Simulation summary

Task: estimate the r²SCAN result for Pt3Ti5O (P63/mcm).
Answer: Im ε_inter at ħω = 0.5 eV 76, Im ε_inter at ħω = 0.75 eV 38, Im ε_inter at ħω = 1 eV 31, Im ε_inter at ħω = 1.25 eV 27, Im ε_inter at ħω = 1.5 eV 26 and Im ε_inter at ħω = 2 eV 24

Q: What does r²SCAN give for TbAu3Al7 (R-3c)?
A: The Im ε_inter at ħω = 0.5 eV is 20, the Im ε_inter at ħω = 0.75 eV is 18, the Im ε_inter at ħω = 1 eV is 26, the Im ε_inter at ħω = 1.25 eV is 31, the Im ε_inter at ħω = 1.5 eV is 29 and the Im ε_inter at ħω = 2 eV is 32.

Q: What does r²SCAN give for AuPdLa (Cmcm)?
A: The Im ε_inter at ħω = 0.5 eV is 37, the Im ε_inter at ħω = 0.75 eV is 36, the Im ε_inter at ħω = 1 eV is 29, the Im ε_inter at ħω = 1.25 eV is 23, the Im ε_inter at ħω = 1.5 eV is 17 and the Im ε_inter at ħω = 2 eV is 14.

Task: estimate the r²SCAN result for Rh4ZrCa2As3 (P-4m2).
Answer: Im ε_inter at ħω = 0.5 eV 49, Im ε_inter at ħω = 0.75 eV 31, Im ε_inter at ħω = 1 eV 21, Im ε_inter at ħω = 1.25 eV 20, Im ε_inter at ħω = 1.5 eV 13 and Im ε_inter at ħω = 2 eV 18

Task: estimate the r²SCAN result for AuPd2Sc (Pmmn).
Answer: Im ε_inter at ħω = 3 eV 16 and Im ε_inter at ħω = 5 eV 8.3

Task: estimate the r²SCAN result for Tm6Zn23 (Fm-3m).
Answer: Im ε_inter at ħω = 3 eV 17 and Im ε_inter at ħω = 5 eV 5.8

Task: estimate the r²SCAN result for AlVTi2 (Fm-3m).
Answer: Im ε_inter at ħω = 0.5 eV 41, Im ε_inter at ħω = 0.75 eV 30, Im ε_inter at ħω = 1 eV 29, Im ε_inter at ħω = 1.25 eV 19, Im ε_inter at ħω = 1.5 eV 21 and Im ε_inter at ħω = 2 eV 19

Q: What does r2SCAN+rVV10 give for BiY4Te3 (Cmmm)?
A: The Im ε_inter at ħω = 3 eV is 6.6 and the Im ε_inter at ħω = 5 eV is 9.2.

Task: estimate the r²SCAN result for Zn4CuCa5 (P4/mmm).
Answer: Im ε_inter at ħω = 0.5 eV 48, Im ε_inter at ħω = 0.75 eV 15, Im ε_inter at ħω = 1 eV 6.9, Im ε_inter at ħω = 1.25 eV 4.7, Im ε_inter at ħω = 1.5 eV 4.1 and Im ε_inter at ħω = 2 eV 5.7

Q: What does r²SCAN give for CuPd2Ti (I4/mmm)?
A: The Im ε_inter at ħω = 3 eV is 21 and the Im ε_inter at ħω = 5 eV is 6.2.

Q: What does r²SCAN give for Ag2Zn5Ga4 (C2/m)?
A: The Im ε_inter at ħω = 0.5 eV is 155, the Im ε_inter at ħω = 0.75 eV is 119, the Im ε_inter at ħω = 1 eV is 73, the Im ε_inter at ħω = 1.25 eV is 62, the Im ε_inter at ħω = 1.5 eV is 47 and the Im ε_inter at ħω = 2 eV is 26.

Q: What does r²SCAN give for CuFe2MnN (P4/mmm)?
A: The Im ε_inter at ħω = 3 eV is 13 and the Im ε_inter at ħω = 5 eV is 8.1.

Task: estimate the r²SCAN result for Zn2RhSr (Cmcm).
Answer: Im ε_inter at ħω = 3 eV 7.1 and Im ε_inter at ħω = 5 eV 4.1

Task: estimate the r²SCAN result for La2CuZnAs2O2 (P-4m2).
Answer: Im ε_inter at ħω = 0.5 eV 16, Im ε_inter at ħω = 0.75 eV 5.9, Im ε_inter at ħω = 1 eV 3.9, Im ε_inter at ħω = 1.25 eV 0.83, Im ε_inter at ħω = 1.5 eV 0.56 and Im ε_inter at ħω = 2 eV 0.76

Task: estimate the r²SCAN result for ZrNi2Si2 (P4/nmm).
Answer: Im ε_inter at ħω = 3 eV 16 and Im ε_inter at ħω = 5 eV 9.3

Task: estimate the r²SCAN result for Sn2Rh4La3 (C2/m).
Answer: Im ε_inter at ħω = 3 eV 13 and Im ε_inter at ħω = 5 eV 7.4

Task: estimate the r²SCAN result for Y2RuIrZn (Imm2).
Answer: Im ε_inter at ħω = 0.5 eV 46, Im ε_inter at ħω = 0.75 eV 32, Im ε_inter at ħω = 1 eV 38, Im ε_inter at ħω = 1.25 eV 32, Im ε_inter at ħω = 1.5 eV 23 and Im ε_inter at ħω = 2 eV 15

Q: What does r²SCAN give for Ga3Au2Ag3 (Cmcm)?
A: The Im ε_inter at ħω = 3 eV is 9.5 and the Im ε_inter at ħω = 5 eV is 4.4.

Task: estimate the r²SCAN result for PdIr4Sc5 (P4/mmm).
Answer: Im ε_inter at ħω = 0.5 eV 74, Im ε_inter at ħω = 0.75 eV 71, Im ε_inter at ħω = 1 eV 49, Im ε_inter at ħω = 1.25 eV 41, Im ε_inter at ħω = 1.5 eV 23 and Im ε_inter at ħω = 2 eV 11

Task: estimate the r²SCAN result for AlRu2Y2 (Immm).
Answer: Im ε_inter at ħω = 0.5 eV 52, Im ε_inter at ħω = 0.75 eV 47, Im ε_inter at ħω = 1 eV 46, Im ε_inter at ħω = 1.25 eV 33, Im ε_inter at ħω = 1.5 eV 23 and Im ε_inter at ħω = 2 eV 16

Q: What does r²SCAN give for ScMgSe2 (R-3m)?
A: The Im ε_inter at ħω = 0.5 eV is 11, the Im ε_inter at ħω = 0.75 eV is 4.2, the Im ε_inter at ħω = 1 eV is 3.3, the Im ε_inter at ħω = 1.25 eV is 2.4, the Im ε_inter at ħω = 1.5 eV is 2.0 and the Im ε_inter at ħω = 2 eV is 1.4.

Task: estimate the r²SCAN result for Rh5Mo4Mg (P4/mmm).
Answer: Im ε_inter at ħω = 3 eV 25 and Im ε_inter at ħω = 5 eV 9.5

Task: estimate the r2SCAN+rVV10 result for Sn5Se4S (I4/mmm).
Answer: Im ε_inter at ħω = 0.5 eV 21, Im ε_inter at ħω = 0.75 eV 18, Im ε_inter at ħω = 1 eV 20, Im ε_inter at ħω = 1.25 eV 24, Im ε_inter at ħω = 1.5 eV 28 and Im ε_inter at ħω = 2 eV 39

Task: estimate the r²SCAN result for GaPt12Mg3 (P4/mmm).
Answer: Im ε_inter at ħω = 3 eV 13 and Im ε_inter at ħω = 5 eV 5.9

Q: What does r²SCAN give for Sn3Y (I4/mmm)?
A: The Im ε_inter at ħω = 3 eV is 12 and the Im ε_inter at ħω = 5 eV is 5.0.

Task: estimate the r²SCAN result for AlZnMg14 (P4/mmm).
Answer: Im ε_inter at ħω = 3 eV 2.7 and Im ε_inter at ħω = 5 eV 0.55

Task: estimate the r2SCAN+rVV10 result for IrLa2Te (R3m).
Answer: Im ε_inter at ħω = 3 eV 18 and Im ε_inter at ħω = 5 eV 7.9

Task: estimate the r²SCAN result for AlInCaSr (F-43m).
Answer: Im ε_inter at ħω = 3 eV 6.6 and Im ε_inter at ħω = 5 eV 5.2

Task: estimate the r²SCAN result for CuZn (Pnma).
Answer: Im ε_inter at ħω = 0.5 eV 17, Im ε_inter at ħω = 0.75 eV 39, Im ε_inter at ħω = 1 eV 26, Im ε_inter at ħω = 1.25 eV 14, Im ε_inter at ħω = 1.5 eV 7.5 and Im ε_inter at ħω = 2 eV 3.7

Task: estimate the r²SCAN result for RhTl2F8 (C2/m).
Answer: Im ε_inter at ħω = 0.5 eV 8.2, Im ε_inter at ħω = 0.75 eV 3.3, Im ε_inter at ħω = 1 eV 2.7, Im ε_inter at ħω = 1.25 eV 2.2, Im ε_inter at ħω = 1.5 eV 2.0 and Im ε_inter at ħω = 2 eV 3.1

Q: What does r²SCAN give for Mn3CoN4 (I-42m)?
A: The Im ε_inter at ħω = 3 eV is 9.7 and the Im ε_inter at ħω = 5 eV is 5.8.

Q: What does r²SCAN give for Sn6Rh4Sr (I-42m)?
A: The Im ε_inter at ħω = 0.5 eV is 21, the Im ε_inter at ħω = 0.75 eV is 16, the Im ε_inter at ħω = 1 eV is 15, the Im ε_inter at ħω = 1.25 eV is 11, the Im ε_inter at ħω = 1.5 eV is 13 and the Im ε_inter at ħω = 2 eV is 26.